Computed values

Compound	Symmetry	Case	Method	Remark	Result
Si0.5Ge0.5(100) with OH on the Si atom and H on the Ge atom of every dimer, alternating sides along the row	-	band of the torsion of CH3 bonded to N (mixed with the skeletal bend at Hf bonded to three N and O; 2 modes per cell) at the reacting site after the step O-H* + Hf(NMe2)4 → O-Hf(NMe2)3* + HNMe2, cell area 1.2 nm²	r2SCAN+rVV10	one random arrangement of the alloy; the product may have lower forms	harmonic wavenumber (intensity-weighted mean) 304 cm-1; harmonic wavenumber with D in place of H 227 cm-1
Si2CN4	Aea2	Na_Si	DD-RSH-CAM	a further charge may be stable	highest stable charge 3 e; lowest stable charge -3 e